Computed values

Calculations on Ti6CSb2 (I4/mmm) with r²SCAN yield a DOS(EF) (with SOC) of 0.64 per eV per atom.
Calculations on AsPoBr (P3m1) with r²SCAN+rVV10 yield an As–Po nearest-neighbor distance of 2.84 angstrom and an As–Br nearest-neighbor distance of 3.00 angstrom.
With r²SCAN+rVV10 shifted to the HSE06 gap, we obtain for K3TaTe3S (R3m) a calculated absorption onset energy minus bandgap of 0.02 eV, an E_onset (direct absorption, α = 10/μm) of 2.49 eV, an absorption coefficient at 589 nm from direct transitions of 2.7 per μm and an ideal solar cell efficiency for a 0.5 μm thick absorber with direct absorption only of 22.2 %.
Calculations on AuSn2Se (R-3m) with r²SCAN+rVV10 yield a L* of 88, a redness (a*) of -2, a CIELAB b* of 0.00 and a C* of 2.
Calculations on CaPd4ZnSn2 (R-3m) with r²SCAN yield a resistivity–mean free path product along the worst axis of 14.6 ×10⁻¹⁶ Ω m².
With r²SCAN, we obtain for Sc3Ag2In4 (C2/m) a cell volume per atom of 21.4 Å³ per atom.
Calculations on Ca2NiAl4Ge2 (I4/mmm) with r²SCAN yield an unscreened Drude plasma energy of 2.20 eV, a minimum unscreened ħω_p over polarizations of 1.44 eV, a lowest plasmon energy of 15.04 eV, a solar absorptivity of the opaque material of 53 %, a visible transmittance T_vis at a film thickness of 10 nm of 20 % and an energy width ΔE of the hyperbolic window of 0.00 eV.
Calculations on Cu5PdS4 (Pmmn) with r²SCAN yield a σ_abs/V for a small spherical nanoparticle in water at λ = 400–700 nm of 20 μm²/μm³ and a σ_abs/V for a small spherical nanoparticle in water at λ = 700–1350 nm of 13 μm²/μm³.
With r²SCAN, we obtain for Th2PuO6 (P-3m1) a cell volume per atom of 14.2 Å³ per atom.
Calculations on RbCuUSe3 (Cmcm) with r²SCAN+rVV10 yield a spin splitting between the valence band edges of 0.58 eV and a width of the fully spin-polarized energy window above the CBM of 0.99 eV.
With r²SCAN, we obtain for Nb5VSb2 (P-4m2) a size of the Sb NMR quadrupolar coupling CQ of 36.6 MHz and a highest Sb NQR frequency of 10.9 MHz.
Calculations on CaMg8 (I4/mmm) with r²SCAN yield a ΔEf of 0.00 eV per atom.
Calculations on C8H20NiO8 (P-1) with r²SCAN+rVV10 yield an E_hull of 55 meV/atom, an E_coh of 4.35 eV per atom and a ρ of 1.75 g cm⁻³.
Calculations on Cu3AlTe4 (P-43m) with r²SCAN yield a 3d-projected electron count per Cu site in the occupied bands of 9.7, a barycentre of the filled part of the Cu 3d band referenced to the Fermi energy of -2.72 eV, a 3p-projected electron count per Al site in the occupied bands of 2.1, a 5s-projected electron count per Te site in the occupied bands of 1.8, a barycentre of the filled part of the Te 5s band referenced to the Fermi energy of -11.22 eV and a 5p-projected electron count per Te site in the occupied bands of 4.5.
With r²SCAN, we obtain for YRhAu2 (I4/mmm) a resistivity–mean free path product along the worst axis of 26.8 ×10⁻¹⁶ Ω m².
With r²SCAN, we obtain for Pd4AgS (C2/c) a Pd–S nearest-neighbor distance of 2.29 angstrom and a Pd–Ag nearest-neighbor distance of 2.76 angstrom.